{"compound": "ordered K0.5Rb0.5BiF4", "space_group": "P2/m, No. 10", "method": "PBEsol", "modulus of rigidity (Hill average) [GPa]": 22.38, "modulus of elasticity (Hill average) [GPa]": 57.95}
{"compound": "ordered Sn0.5Ge0.5Se0.5Te0.5", "space_group": "P4/mmm, No. 123", "method": "LDA", "modulus of rigidity (Hill average) [GPa]": 37.97, "modulus of elasticity (Hill average) [GPa]": 93.47, "elastic stiffness c11 [GPa]": 109.5, "elastic stiffness c12 [GPa]": 59.65, "elastic stiffness c13 [GPa]": 6.59, "elastic stiffness c33 [GPa]": 156.4}
{"compound": "sodium zinc lead oxide Na2ZnPbO4", "space_group": "I-4m2, No. 119", "system": "at 3 GPa", "method": "MACE-MPA-0 (machine-learned potential)", "modulus of rigidity (Hill average) [GPa]": 52.24, "modulus of elasticity (Hill average) [GPa]": 132.4, "elastic stiffness c11 [GPa]": 187.7, "elastic stiffness c12 [GPa]": 43.05, "elastic stiffness c13 [GPa]": 60.40, "elastic stiffness c33 [GPa]": 151.6}
{"compound": "platinum palladium iridium silicide PtPdIr2Si4", "space_group": "Pm, No. 6", "method": "MACE-MPA-0 (machine-learned potential)", "modulus of rigidity (Hill average) [GPa]": 83.92, "modulus of elasticity (Hill average) [GPa]": 220.0}
{"compound": "thallium gallium fluoride TlGaF4", "space_group": "I-4m2, No. 119", "method": "LDA", "modulus of rigidity (Hill average) [GPa]": 11.32, "modulus of elasticity (Hill average) [GPa]": 30.70, "elastic stiffness c11 [GPa]": 57.27, "elastic stiffness c12 [GPa]": 30.34, "elastic stiffness c13 [GPa]": 28.56}
{"compound": "ordered Al0.5In0.5N", "space_group": "P3m1, No. 156", "method": "MACE-MPA-0+D3(BJ) (machine-learned potential)", "modulus of rigidity (Hill average) [GPa]": 76.14, "modulus of elasticity (Hill average) [GPa]": 197.2, "elastic stiffness c11 [GPa]": 261.7, "elastic stiffness c12 [GPa]": 109.9, "elastic stiffness c13 [GPa]": 88.86, "elastic stiffness c33 [GPa]": 353.3}
{"compound": "MnFe2CuGe2", "space_group": "P3m1", "method": "MACE-MPA-0 (machine-learned potential)", "modulus of rigidity (Hill average) [GPa]": 39.87, "modulus of elasticity (Hill average) [GPa]": 107.3, "elastic stiffness c11 [GPa]": 210.8, "elastic stiffness c12 [GPa]": 114.5, "elastic stiffness c13 [GPa]": 58.71, "elastic stiffness c33 [GPa]": 173.6}
{"compound": "Pd-Pt compound Pd2Pt3", "space_group": "I4/mmm, No. 139", "method": "EAM (force field)", "modulus of rigidity (Hill average) [GPa]": 62.90, "modulus of elasticity (Hill average) [GPa]": 174.5, "elastic stiffness c11 [GPa]": 353.7, "elastic stiffness c12 [GPa]": 192.8, "elastic stiffness c13 [GPa]": 228.2, "elastic stiffness c33 [GPa]": 310.2}
{"compound": "cesium vanadium lead bromide Cs2VPbBr6", "space_group": "Fm-3m, No. 225", "method": "PBEsol", "modulus of rigidity (Hill average) [GPa]": 12.42, "modulus of elasticity (Hill average) [GPa]": 32.40, "elastic stiffness c11 [GPa]": 59.42, "elastic stiffness c12 [GPa]": 11.61, "elastic stiffness c44 [GPa]": 7.76, "maximum local spin moment [μ_B]": 2.561}
{"compound": "RbSn2AsBr2", "space_group": "P-6m2, No. 187", "method": "PBE", "modulus of rigidity (Hill average) [GPa]": 11.60, "modulus of elasticity (Hill average) [GPa]": 30.45, "elastic stiffness c11 [GPa]": 36.56, "elastic stiffness c12 [GPa]": 20.87, "elastic stiffness c13 [GPa]": 19.07, "elastic stiffness c33 [GPa]": 55.01}
{"compound": "ordered CuGa0.5In0.5O2", "space_group": "P-3m1, No. 164", "method": "PBEsol", "modulus of rigidity (Hill average) [GPa]": 43.62, "modulus of elasticity (Hill average) [GPa]": 119.0, "elastic stiffness c11 [GPa]": 188.2, "elastic stiffness c12 [GPa]": 86.24, "elastic stiffness c13 [GPa]": 110.8}
{"compound": "strontium zirconium tin oxide Sr2ZrSnO6", "space_group": "P4mm, No. 99", "method": "SevenNet-0 (machine-learned potential)", "modulus of rigidity (Hill average) [GPa]": 55.66, "modulus of elasticity (Hill average) [GPa]": 147.3, "elastic stiffness c11 [GPa]": 282.5, "elastic stiffness c12 [GPa]": 76.07, "elastic stiffness c13 [GPa]": 73.80, "elastic stiffness c33 [GPa]": 240.3}
{"compound": "CuAu-ordered copper indium ditelluride", "space_group": "P-4m2, No. 115", "system": "at 2 GPa", "method": "LDA", "modulus of rigidity (Hill average) [GPa]": 21.03, "modulus of elasticity (Hill average) [GPa]": 56.83, "elastic stiffness c11 [GPa]": 96.81, "elastic stiffness c12 [GPa]": 38.18, "elastic stiffness c13 [GPa]": 54.63, "elastic stiffness c33 [GPa]": 83.46, "lab value": "CuInTe2 (chalcopyrite, I-42d) at ambient pressure: Young's modulus 64 GPa (ultrasound)"}
{"compound": "scandium gallium nitride Sc2GaN3", "space_group": "I4/mmm, No. 139", "method": "PBE", "modulus of rigidity (Hill average) [GPa]": 133.8, "modulus of elasticity (Hill average) [GPa]": 326.2, "elastic stiffness c11 [GPa]": 391.1, "elastic stiffness c12 [GPa]": 54.38, "elastic stiffness c13 [GPa]": 130.8}
{"compound": "ordered Sn0.125Si0.875", "space_group": "P-43m, No. 215", "method": "PET-OMAD-S (machine-learned potential)", "modulus of rigidity (Hill average) [GPa]": 41.31, "modulus of elasticity (Hill average) [GPa]": 105.7, "elastic stiffness c11 [GPa]": 118.5, "elastic stiffness c12 [GPa]": 60.11, "elastic stiffness c44 [GPa]": 52.14, "VRH Poisson's ratio": 0.279}
{"compound": "hafnium zirconium titanium nitride HfZrTiN3", "space_group": "I4mm, No. 107", "method": "SevenNet-l3i5 (machine-learned potential)", "modulus of rigidity (Hill average) [GPa]": 123.3, "modulus of elasticity (Hill average) [GPa]": 317.8, "elastic stiffness c11 [GPa]": 420.1, "elastic stiffness c12 [GPa]": 208.5, "elastic stiffness c13 [GPa]": 143.6, "elastic stiffness c33 [GPa]": 429.6}
{"compound": "ordered AlP0.75Sb0.25", "space_group": "Amm2, No. 38", "system": "on the lattice of Al4P3As", "method": "MACE-MPA-0 (machine-learned potential)", "modulus of rigidity (Hill average) [GPa]": 37.67, "modulus of elasticity (Hill average) [GPa]": 101.5, "VRH Poisson's ratio": 0.347, "longitudinal sound velocity v_l (polycrystalline) [km/s]": 7.146, "shear sound speed (polycrystalline) [km/s]": 3.459, "Debye temperature derived from elastic moduli [K]": 417.8}
{"compound": "hafnium zirconium silicide HfZrSi3", "space_group": "Cc, No. 9", "method": "PET-OMat-S (machine-learned potential)", "modulus of rigidity (Hill average) [GPa]": 55.51, "modulus of elasticity (Hill average) [GPa]": 146.1, "VRH Poisson's ratio": 0.316, "longitudinal sound velocity v_l (polycrystalline) [km/s]": 5.386, "shear sound speed (polycrystalline) [km/s]": 2.795, "Debye temperature derived from elastic moduli [K]": 365.5}
{"compound": "wurtzite gallium monophosphide", "method": "PET-MAD-S 1.6 (machine-learned potential)", "modulus of rigidity (Hill average) [GPa]": 50.42, "modulus of elasticity (Hill average) [GPa]": 124.9, "elastic stiffness c11 [GPa]": 152.9, "elastic stiffness c12 [GPa]": 51.05, "elastic stiffness c13 [GPa]": 32.45, "elastic stiffness c33 [GPa]": 179.2, "lab value": "GaP (F-43m): shear modulus 56.5 GPa, Young's modulus 139 GPa (polycrystal, 298 K)"}
{"compound": "Ni-Ag-Sn compound Ni3Ag3Sn2", "space_group": "Pm, No. 6", "method": "PET-OMat-S (machine-learned potential)", "modulus of rigidity (Hill average) [GPa]": 21.91, "modulus of elasticity (Hill average) [GPa]": 61.33, "VRH Poisson's ratio": 0.399, "longitudinal sound velocity v_l (polycrystalline) [km/s]": 3.707, "shear sound speed (polycrystalline) [km/s]": 1.518, "Debye temperature derived from elastic moduli [K]": 202.7}
{"compound": "Ti-Ag compound Ti3Ag", "space_group": "Pm-3m, No. 221", "method": "MACE-MPA-0 (machine-learned potential)", "modulus of rigidity (Hill average) [GPa]": 17.41, "modulus of elasticity (Hill average) [GPa]": 49.63, "elastic stiffness c11 [GPa]": 114.8, "elastic stiffness c12 [GPa]": 109.3, "elastic stiffness c44 [GPa]": 45.76, "VRH Poisson's ratio": 0.426}
{"compound": "Ir4GeSi3", "space_group": "R3", "method": "PET-OMat-S (machine-learned potential)", "modulus of rigidity (Hill average) [GPa]": 74.99, "modulus of elasticity (Hill average) [GPa]": 202.7, "elastic stiffness c11 [GPa]": 332.4, "elastic stiffness c12 [GPa]": 177.8, "elastic stiffness c13 [GPa]": 174.3, "elastic stiffness c33 [GPa]": 332.5}
{"compound": "calcium gold arsenide CaAuAs", "space_group": "P63/mmc, No. 194", "method": "PBE", "modulus of rigidity (Hill average) [GPa]": 29.75, "modulus of elasticity (Hill average) [GPa]": 77.08, "elastic stiffness c11 [GPa]": 144.8, "elastic stiffness c12 [GPa]": 82.62, "elastic stiffness c13 [GPa]": 23.43, "elastic stiffness c33 [GPa]": 75.24}
{"compound": "ZrMoCN", "space_group": "R3m", "method": "PET-MAD-S 1.6 (machine-learned potential)", "modulus of rigidity (Hill average) [GPa]": 120.5, "modulus of elasticity (Hill average) [GPa]": 313.7, "elastic stiffness c11 [GPa]": 420.3, "elastic stiffness c12 [GPa]": 196.0, "elastic stiffness c13 [GPa]": 182.2, "elastic stiffness c33 [GPa]": 415.8}